DFT results

the aqueous oxidation of the Si-Si bond of Si(SiH3)F2-SiH3 (a cluster model of silicon) by HO2⁻, 2 further explicit waters, etchant at 1 mol/L, multistep oxidation; ωB97M-V/C-PCM//B3LYP-D4 (remark: this method missed its lab check); overall free-energy barrier ΔG‡ (25 °C, largest climb from the reactants or any earlier minimum) 30.1 kJ/mol; common logarithm of the transition-state theory (TST) rate per bond per second in 1 molar etchant at 25 °C 7.5
Si(GeH₃)(OH)₂-GeH₃ + H₂O₂ reaction in water (Si–Ge bond oxidation, cluster model of SiGe), 1 further explicit water, etchant at 1 mol/L, multistep oxidation; ωB97M-V/SMD//B3LYP-D4 (remark: this method missed its lab check; ωB97M-V's barriers for Ge and SiGe are far above those from measured etch rates); overall free-energy barrier ΔG‡ (25 °C, largest climb from the reactants or any earlier minimum) 105.4 kJ/mol; common logarithm of the transition-state theory (TST) rate per bond per second in 1 molar etchant at 25 °C -5.7; decimal logarithm of the second-order Eyring rate coefficient per bond in dm³ mol⁻¹ s⁻¹ at 25 °C and infinite dilution -5.7
the aqueous oxidation of the Si-Si bond of SiF3-SiH(SiH3)2 (a cluster model of silicon) by peracetic acid, 3 further explicit waters, etchant at 1 mol/L, multistep oxidation; LC-ωPBE-D3(BJ)/SMD//B3LYP-D4 (remark: this method missed its lab check); overall free-energy barrier ΔG‡ (25 °C, largest climb from the reactants or any earlier minimum) 65.3 kJ/mol; common logarithm of the transition-state theory (TST) rate per bond per second in 1 molar etchant at 25 °C 1.4
the aqueous cleavage of the W-O bond of WO2(OH)-OWO2OH (a cluster model of WO3) by H3PO4, no further explicit waters, etchant at 1 mol/L, a path on which the metal first binds the new group; LC-ωPBE-D3(BJ)/SMD//B3LYP-D4 (remark: this method missed its lab check; rough, as its top isn't a saddle; the metal has fewer neighbors than in many solids, so may react far more easily than its film; the metal may hold too few waters; ωB97M-V's barriers on metals are below measured ones; forms with a further bridge, which can be much lower, were left out); overall free-energy barrier ΔG‡ (25 °C, largest climb from the reactants or any earlier minimum) 31.2 kJ/mol; common logarithm of the transition-state theory (TST) rate per bond per second in 1 molar etchant at 25 °C 7.3
H₂O₂/NH₃ oxidation of the Ge-H bond in the SiGe cluster model Ge(SiH₃)₃-H, in water, 3 further explicit waters, etchant at 1 mol/L, its parts already together, one-step oxidation; ωB97M-V/SMD//B3LYP-D4 (remark: this method missed its lab check; B3LYP-D4 and ωB97M-V disagree, so the saddle may be misplaced; probably too high, as this functional overestimates saddles with a long O-O bond; ωB97M-V's barriers for Ge and SiGe are far above those from measured etch rates); overall free-energy barrier ΔG‡ (25 °C, largest climb from the reactants or any earlier minimum) 152.2 kJ/mol; log10(k_Eyring/s⁻¹) per bond at 25 °C with 1 mol/L pre-associated etchant -13.9
wet-etch step in which aqueous H₂F₃⁻ breaks the Si-N bond of the SiCN cluster model Si(CH₃)(NH₂)₂-NHSiH₃, 3 further explicit waters, etchant at 1 mol/L, an alternative to the lowest path found, associative path; LC-ωPBE-D3(BJ)/SMD//B3LYP-D4 (remark: this method missed its lab check; rough, as a constrained structure stands in for a saddle; ωB97M-V's Si-N barriers are far below those from measured etch rates); overall free-energy barrier ΔG‡ (25 °C, largest climb from the reactants or any earlier minimum) 40.4 kJ/mol
wet-etch step in which aqueous HF₂⁻ breaks the Sn-O bond of the SnO₂ cluster model Sn(OH)₃-OSn(OH)₃, no further explicit waters, etchant at 1 mol/L, a path on which the metal first binds the new group; ωB97M-V/C-PCM//B3LYP-D4 (remark: this method missed its lab check; the metal has fewer neighbors than in many solids, so may react far more easily than its film; the metal may hold too few waters; with so few waters the barrier may be far off; ωB97M-V's barriers on metals are below measured ones; forms with a further bridge, which can be much lower, were left out); overall free-energy barrier ΔG‡ (25 °C, largest climb from the reactants or any earlier minimum) 49.9 kJ/mol; common logarithm of the transition-state theory (TST) rate per bond per second in 1 molar etchant at 25 °C 4.1
wet-etch step in which aqueous HF₂⁻ breaks the Si-O bond of the SiO₂ cluster model Si(OSiH₃)(OH)₂-OSiH₃, 4 further explicit waters, etchant at 1 mol/L, associative path; r²SCAN-D4/SMD//B3LYP-D4 (remark: this method missed its lab check); overall free-energy barrier ΔG‡ (25 °C, largest climb from the reactants or any earlier minimum) 31.7 kJ/mol; common logarithm of the transition-state theory (TST) rate per bond per second in 1 molar etchant at 25 °C 7.2
aqueous oxidation of the Ge-Ge bond of Ge(OH)2-Ge on an edge of a ten-atom cage cut from germanium and capped with H, as on a (100) face (a cluster model of germanium) by peracetic acid, 3 further explicit waters, etchant at 1 mol/L, multistep oxidation; ωB97M-V/C-PCM//B3LYP-D4 (remark: this method missed its lab check; B3LYP-D4 and ωB97M-V disagree, so the saddle may be misplaced; probably too high, as this functional overestimates saddles with a long O-O bond; ωB97M-V's barriers for Ge and SiGe are far above those from measured etch rates); overall free-energy barrier ΔG‡ (25 °C, largest climb from the reactants or any earlier minimum) 114.0 kJ/mol; common logarithm of the transition-state theory (TST) rate per bond per second in 1 molar etchant at 25 °C -7.2
wet-etch step in which H₃PO₄ in water breaks the Ta-O bond of the Ta₂O₅ cluster model TaO(OH)₂-OTaO(OH)₂, 4 further explicit waters, etchant at 1 mol/L, an alternative to the lowest path found, a path on which the metal first binds the new group; PBE0-D3(BJ)/SMD//B3LYP-D4 (remark: this method missed its lab check; the vibrations don't confirm a saddle; the metal has fewer neighbors than in many solids, so may react far more easily than its film; the metal may hold too few waters; ωB97M-V's barriers on metals are below measured ones; forms with a further bridge, which can be much lower, were left out); overall free-energy barrier ΔG‡ (25 °C, largest climb from the reactants or any earlier minimum) 57.3 kJ/mol
rupture of the silicon–carbon bond of the low-k organosilicate model compound Si(CH₃)(OH)₂-CH₃ by the F⁻ anion in an aqueous medium, 3 further explicit waters, etchant at 1 mol/L, an alternative to the lowest path found, dissociative path; PBE0-D3(BJ)/SMD//B3LYP-D4 (remark: this method missed its lab check; rough, as a constrained structure stands in for a saddle); overall free-energy barrier ΔG‡ (25 °C, largest climb from the reactants or any earlier minimum) 195.2 kJ/mol
aqueous oxidation of the Si-Si bond of SiF3-SiH2PH2 (a cluster model of phosphorus-doped silicon) by H2O2, 3 further explicit waters, etchant at 1 mol/L, multistep oxidation; ωB97M-V/SMD//B3LYP-D4 (remark: this method missed its lab check); overall free-energy barrier ΔG‡ (25 °C, largest climb from the reactants or any earlier minimum) 60.4 kJ/mol; common logarithm of the transition-state theory (TST) rate per bond per second in 1 molar etchant at 25 °C 2.2; decimal logarithm of the second-order Eyring rate coefficient per bond in dm³ mol⁻¹ s⁻¹ at 25 °C and infinite dilution 2.2